Simulation summary

r2SCAN run on In₈NAs₇ [#146], +4.5% shear deformation between [11̄00] and [0001] finished: mean distance to the nearest neighbour = 2.494 Å, shortest distance from As to its first shell of neighbours = 2.597 Å, longest distance from As to its first shell of neighbours = 2.822 Å
r2SCAN run on FeTa₆C₃S₆ [#12] (remark: doubtful: a missing or small moment may come from starting with too little spin, or none) finished: density of states within about 0.4 eV of the Fermi level = 0.306 states/eV per atom
PBEsol run on PtNiCo₂La₂ [#44] finished: density of states within about 0.4 eV of the Fermi level = 0.864 states/eV per atom, spin polarisation near the Fermi level = -15.40 %, largest spin moment on one atom = 0.439 μB, energy relative to the Pmma order with 0% unlike pairs = -50.31 meV/atom
PBEsol run on AlCo₃Pt [#44] finished: bulk modulus = 213 GPa
HSE06+D3(BJ) run on MoWNbSe₆ [#8] finished: calculated band gap = 0.00 eV
PBEsol run on Sr2ZnNSb [P21/m] finished: volume = 24.4 Å³/atom
AM05 run on AuBaP [#119] finished: volume = 25.0 Å³/atom
r2SCAN run on SnTa₂O₆ [#15], -1.5% isotropic strain within the (010) plane finished: hole mass (harmonic mean over directions) = 1.065 m_e, energy relative to the unstrained cell = 3.897 meV/atom, mean in-plane stress, positive in tension = -3.241 GPa